DFT results

Task: estimate the r²SCAN result for Ti6CN2 [No. 136].
Answer: ρ 4.82 g/cm^3, energy above the lowest-energy combination of other phases -3 meV/atom, E_coh per atom 6.26 eV per atom and electronic density of states at the Fermi level N(EF) 0.47 per eV per atom

Q: What does r2SCAN+rVV10 give for Zn2O(CN2) [Pmn21]?
A: The ρ is 4.37 g/cm^3, the energy above the lowest-energy combination of other phases is 34 meV/atom and the E_coh per atom is 4.55 eV per atom.

Q: What does r²SCAN give for Mg2ZrCr [P4/nmm]?
A: The ρ is 3.94 g/cm^3, the energy above the lowest-energy combination of other phases is 17 meV/atom, the E_coh per atom is 3.14 eV per atom and the electronic density of states at the Fermi level N(EF) is 0.33 per eV per atom.

Task: estimate the r2SCAN+rVV10 result for TaBF8 [No. 4].
Answer: ρ 4.04 g/cm^3, energy above the lowest-energy combination of other phases 18 meV/atom and E_coh per atom 5.45 eV per atom

Q: What does r²SCAN give for MnCoGe2 [No. 31]?
A: The ρ is 6.94 g/cm^3, the energy above the lowest-energy combination of other phases is 59 meV/atom, the E_coh per atom is 4.05 eV per atom and the electronic density of states at the Fermi level N(EF) is 0.17 per eV per atom.

Task: estimate the r²SCAN result for CuMgGe3N5 [No. 63].
Answer: ρ 4.95 g/cm^3, energy above the lowest-energy combination of other phases 277 meV/atom and E_coh per atom 4.21 eV per atom

Task: estimate the r²SCAN result for Ni3PtSi4 [No. 11].
Answer: ρ 7.89 g/cm^3, energy above the lowest-energy combination of other phases 6 meV/atom, E_coh per atom 5.32 eV per atom and electronic density of states at the Fermi level N(EF) 0.27 per eV per atom

Q: What does r²SCAN give for TiTa3N6 [C2/m]?
A: The ρ is 9.27 g/cm^3, the energy above the lowest-energy combination of other phases is 36 meV/atom, the E_coh per atom is 7.10 eV per atom and the electronic density of states at the Fermi level N(EF) is 0.07 per eV per atom.